[DFT (r2SCAN)] Li2BiNbO6 in R3, interstitial Cu: change in total magnetization of the cell upon insertion of one Cu atom = 1 μ_B
[r2SCAN+rVV10] Mg₃Sc₆Zr₂Te₁₄Se₂ in R3m, rhombohedral, Cu in an interstitial position: change in total magnetization of the cell upon insertion of one Cu atom = 0.00 μ_B
[r2SCAN+rVV10] Hg₂GeTe₂Se₂ in C2, monoclinic, Cu in an interstitial position: change in total magnetization of the cell upon insertion of one Cu atom = 0.00 μ_B
[DFT (r2SCAN)] Mo₇TeO₂₄ in P1, triclinic, Cu in an interstitial position: change in total magnetization of the cell upon insertion of one Cu atom = 1 μ_B